Calculated properties

1. hydroxylated hexagonal La2O3(0001), with 10.0 OH per nm², reaction O-H* + HfCp(NMe2)3 → O-Hf(C5H5)(NMe2)2* + HNMe2 (HfCp(NMe2)3 = (cyclopentadienyl)tris(dimethylamido)hafnium), 1.20 nm² cell, gas at 10 Pa: transition-state theory on optB88-vdW//r2SCAN+rVV10 (remark: r2SCAN+rVV10 missed its lab check on sticking probabilities; includes a rearrangement of the surface; the slab has a lower form; the surface has many forms, and lower ones may exist) Arrhenius activation energy of the reaction from the adsorbed state (250 °C) 0.22 eV, log10 of the rate constant of the reaction from the adsorbed state in s⁻¹ (250 °C) 11.4
2. bare (111) face of copper, reaction [C6H6N]* + CoCp(CO)2 → C5H5* + [C6H6N]Co(CO)2 (CoCp(CO)2 = dicarbonyl(cyclopentadienyl)cobalt) at a full inhibitor layer of aniline (bound by aniline → C6H6N* + ½ H2; 5.4 per nm²), supercell area of 1.48 nm²: optB88-vdW//r2SCAN+rVV10 (remark: not checked against measurements; the top may be a constrained point on the way into the layer) transition-state energy (relative to the separated reactants) 7.05 eV
3. bare (110) face of molybdenum, reaction Ta(NtBu)(NMe2)3 → Ta(NtBu)(NMe2)2* + NMe2* (Ta(NtBu)(NMe2)3 = (tert-butylimido)tris(dimethylamido)tantalum) at a full inhibitor layer of aniline (bound by aniline → C6H6N* + ½ H2; 2.6 per nm²), less one molecule per cell,, lateral cell area 1.54 nm², under 10 Pa of gas: transition-state theory on optB88-vdW//r2SCAN+rVV10 (remark: not checked against measurements; from a constrained structure, not a true saddle; its electronic state is in doubt; the product can fall back, so it assumes a further step that takes 1 s; with estimated vibrations) log10 of the net rate per site in s⁻¹, ignoring competing reactions (150 °C) 1.0, log10 of the net rate per site in s⁻¹, ignoring competing reactions (250 °C) -2.4, log10 of the net rate per site in s⁻¹, ignoring competing reactions (350 °C) -5.0
4. amorphous HfO2 with 6.7×10¹⁴ OH/cm², H2O adsorbed on a full inhibitor layer of trimethoxy(phenyl)silane (bound by SiPh(OMe)3 + H* → SiC8H11O2* + CH4O; 2.5 per nm²), supercell area of 1.19 nm²: r2SCAN+rVV10 (remark: one patch of a glass that a learned potential made) change in the cell's dipole moment on adsorption (positive if its positive end points outward) 0.11 e Å, zero-point correction to the adsorption energy 0.12 eV, harmonic entropy of adsorption (250 °C, 1 bar) -153 J/(mol K)
5. bare (110) face of tungsten, MoF6 adsorbed on a full inhibitor layer of butanal (bound by butanal → C4H7O* + ½ H2; 4.0 per nm²), less one molecule per cell,, supercell area of 1.48 nm²: optB88-vdW//r2SCAN+rVV10 (remark: not checked against measurements) molecular adsorption energy (negative if bound) -2.89 eV
6. hydroxylated rutile SnO2(110), with 4.7 terminal OH and 4.7 bridging OH per nm², reaction O-H* + RuCp2 → O-Ru(C5H5)* + CpH (RuCp2 = bis(cyclopentadienyl)ruthenium), lateral cell area 1.29 nm², under 10 Pa of gas: transition-state theory on r2SCAN+rVV10 (remark: this method missed its lab check on sticking probabilities; an electron probably moves on adsorption; other bonds change too; sensitive to the slab's thickness) Arrhenius activation energy of the reaction from the adsorbed state (250 °C) 1.69 eV, log10 of the prefactor of the reaction from the adsorbed state in s⁻¹ (250 °C) 12.5, log10 of the rate constant of the reaction from the adsorbed state in s⁻¹ (250 °C) -3.9
7. amorphous Al2O3 with 7.2 OH per nm², reaction O-[C8H11O2Si]* + MoO2Cl2 → O-MoOCl2(O[C8H11O2Si])* at a full inhibitor layer of trimethoxy(phenyl)silane (bound by SiPh(OMe)3 + H* → SiC8H11O2* + CH4O; 1.8 per nm²), 1.11 nm² cell, gas at 10 Pa: transition-state theory on optB88-vdW//r2SCAN+rVV10 (remark: not checked against measurements; a higher saddle may lie on the way; an unconfirmed saddle; one patch of a glass that a learned potential made; the product can fall back, so it assumes a further step that takes 1 s; the slab has a lower form; with estimated vibrations) log10 of the net rate per site in s⁻¹, ignoring competing reactions (250 °C) -4.1, log10 of the net rate per site in s⁻¹, ignoring competing reactions (400 °C) -6.4, log10 of the net rate per site in s⁻¹, ignoring competing reactions (550 °C) -7.9
8. NH-terminated TiN(111) (a full NH monolayer on the sites of the next N layer), reaction MoF6 → MoF5* + F*, supercell area of 0.93 nm²: RPBE//r2SCAN+rVV10 (remark: r2SCAN+rVV10 missed its lab check on barriers; a structure isn't fully relaxed; crowded by its periodic images; the adsorbed molecule is an ion) activation barrier (from the adsorbed state) 1.64 eV
9. distorted cubic TaN(100), bare, reaction Ru(chd)(CO)3 → RuC9H8O3* (in which its C bonds to the surface's N; Ru(chd)(CO)3 = tricarbonyl(1,3-cyclohexadiene)ruthenium), supercell area of 1.54 nm²: RPBE//r2SCAN+rVV10 (remark: r2SCAN+rVV10 missed its lab check on barriers; a structure isn't fully relaxed; its electronic state is in doubt; the ideal slab's distortion is peculiar to this cell) activation barrier (from the adsorbed state) 0.91 eV, transition-state energy (relative to the separated reactants) 0.50 eV
10. bare (0001) face of cobalt, bis(ethylcyclopentadienyl)ruthenium adsorbed on a full inhibitor layer of acetic acid (bound by AcOH → C2H3O2* + ½ H2; 6.8 per nm²), less one molecule per cell,, supercell area of 1.47 nm²: transition-state theory on optB88-vdW//r2SCAN+rVV10 (remark: not checked against measurements; with estimated vibrations) log10 of the rate constant of molecular desorption in s⁻¹ (150 °C) 9.8, log10 of the rate constant of molecular desorption in s⁻¹ (250 °C) 11.4, log10 of the rate constant of molecular desorption in s⁻¹ (350 °C) 12.5
11. amorphous WO3 surface bearing 4.1 OH groups per square nanometer, a model of the native oxide on W metal, HfCl4 adsorbed on a full inhibitor layer of butylphosphonic acid (bound by BuPO3H2 + OH* → PC4H10O3* + H2O; 1.4 per nm²), less one molecule per cell,, lateral cell area 1.46 nm², under 10 Pa of gas: transition-state theory on ωB97M-V//r2SCAN+rVV10 (remark: not checked against measurements; one patch of a glass that a learned potential made; with estimated vibrations) log10 of the equilibrium fractional coverage by the intact molecule, ignoring reactions (250 °C) -1.4
12. amorphous SiO2 with 4.1×10¹⁴ OH/cm², reaction O-H* + CoCp(CO)2 → O-Co(CO)2* + CpH (CoCp(CO)2 = dicarbonyl(cyclopentadienyl)cobalt) at a full inhibitor layer of bis(dimethylamino)dimethylsilane (bound by SiMe2(NMe2)2 + H* → SiC4H12N* + C2H7N; 2.1 per nm²), less one molecule per cell,, lateral cell area 1.45 nm², under 10 Pa of gas: transition-state theory on r2SCAN+rVV10 (remark: not checked against measurements; one patch of a glass that a learned potential made; the reference layer relaxed to a lower form; the slab has a lower form; with estimated vibrations) log10 of the net rate per site in s⁻¹, ignoring competing reactions (150 °C) -18.0, log10 of the net rate per site in s⁻¹, ignoring competing reactions (250 °C) -14.7, log10 of the net rate per site in s⁻¹, ignoring competing reactions (350 °C) -12.3
13. native-oxide model for ruthenium consisting of a disordered RuO2 layer on Ru(0001) with 3.8 OH per square nanometre, inhibitor layer of pyridine (bound by pyridine → pyridine*), supercell area of 1.57 nm²: RPBE//r2SCAN+rVV10 (remark: r2SCAN+rVV10 missed its lab check on layers' densities and losses; its electronic state is in doubt; one more molecule would fit; one patch of a glass that a learned potential made) saturation coverage (until sites run out or further molecules gain over 0.5 eV less than the first) 1.3 molecules per nm²
14. hydrogen-passivated Si0.5Ge0.5(100)-(2×1) surface with a single H on every dimer atom, SiCl4 adsorbed, supercell area of 1.22 nm²: r2SCAN+rVV10 (remark: not checked against measurements; one random arrangement of the alloy) molecular adsorption energy (negative if bound) -0.32 eV
15. native oxide of Co metal (wurtzite CoO(0001) model, 5.7 bridging OH groups per nm²), reaction Hf(NO3)4 → Hf(NO3)3* + NO3*, supercell area of 1.40 nm²: r2SCAN+rVV10 (remark: this method missed its lab check on barriers; a lower path may exist; includes a rearrangement of the surface; the adsorbed molecule has a nearly broken bond) activation barrier (from the adsorbed state) 0.74 eV
16. ZnO(0001) (wurtzite, hydroxylated, bridging OH 5.6/nm²), reaction O-H* + HfCl4 → O-HfCl3* + HCl at a full inhibitor layer of (dimethylamino)trimethylsilane (bound by SiMe3(NMe2) + H* → SiC3H9* + C2H7N; 2.8 per nm²), supercell area of 1.44 nm²: optB88-vdW//r2SCAN+rVV10 (remark: not checked against measurements; a surface atom is drawn up, over an unknown barrier; from a constrained structure, not a true saddle; other bonds change too; the polar slab has an unscreened field; the top may be a constrained point on the way into the layer) transition-state energy (relative to the separated reactants) 0.25 eV, shift of the transition-state energy by the inhibitor (inhibited less uninhibited surface, each at its best site) 2.85 eV
17. bare (0001) face of ruthenium, tricarbonyl(trimethylenemethane)ruthenium adsorbed on a full inhibitor layer of (dimethylamino)dimethyl(octyl)silane (bound by SiMe2(nOct)(NMe2) → SiC12H28N* + ½ H2; 1.9 per nm²), less one molecule per cell,, lateral cell area 1.57 nm², under 10 Pa of gas: transition-state theory on optB88-vdW//r2SCAN+rVV10 (remark: not checked against measurements; it binds more strongly between the inhibitors; the reference layer relaxed to a lower form; with estimated vibrations) log10 of the equilibrium fractional coverage by the intact molecule, ignoring reactions (250 °C) -9.0
18. hydrogen-terminated silicon (110) surface with one H atom on each topmost Si, reaction Mo(CO)6 → Mo(CO)5* + CO, supercell area of 1.25 nm²: optB88-vdW//r2SCAN+rVV10 (remark: r2SCAN+rVV10 missed its lab check on barriers) activation barrier (from the adsorbed state) 1.44 eV, transition-state energy (relative to the separated reactants) 0.99 eV
19. β-Si3N4(0001) surface terminated with 6.0 Si-H and 6.0 NH groups per nm², reaction N-H* + HfCp(NMe2)3 → N-Hf(C5H5)(NMe2)2* + HNMe2 (HfCp(NMe2)3 = (cyclopentadienyl)tris(dimethylamido)hafnium), supercell area of 1.50 nm²: ωB97M-V//r2SCAN+rVV10 (remark: not checked against measurements) reaction energy (from the separated reactants to the separated products) -0.20 eV
20. OH-terminated a-MoO3 (4.1 OH/nm²) as a model for molybdenum native oxide, bis(ethylcyclopentadienyl)ruthenium adsorbed on a full inhibitor layer of butanethiol (bound by BuSH + OH* → C4H9S* + H2O; 4.1 per nm²), less one molecule per cell,, supercell area of 1.46 nm²: transition-state theory on optB88-vdW//r2SCAN+rVV10 (remark: not checked against measurements; one patch of a glass that a learned potential made; with estimated vibrations) Arrhenius activation energy of molecular desorption (250 °C) 1.26 eV, log10 of the rate constant of molecular desorption in s⁻¹ (150 °C) 3.2, log10 of the rate constant of molecular desorption in s⁻¹ (250 °C) 6.1, log10 of the rate constant of molecular desorption in s⁻¹ (350 °C) 8.0
21. bare Pt(111), reaction [C4H7O]* + MoO2Cl2 → Cl* + [C4H7O]MoO2Cl* at a full inhibitor layer of butanal (bound by butanal → C4H7O* + ½ H2; 5.4 per nm²), less one molecule per cell,, 1.67 nm² cell: optB88-vdW//r2SCAN+rVV10 (remark: not checked against measurements; the reference layer relaxed to a lower form; the top may be a constrained point on the way into the layer) transition-state energy (relative to the separated reactants) -0.07 eV
22. Cu2O(100) with 5.6 bridging OH/nm² standing in for copper's native oxide, carrying the product of the reaction O-H* + WF6 → O-WF5* + HF, reaction WF5* + H2 → WHF4* + HF, supercell area of 1.43 nm²: r2SCAN+rVV10 Bader charge of the reacting W atom at the transition state 3.15 e, Bader charge of the reacting F atom at the transition state -0.69 e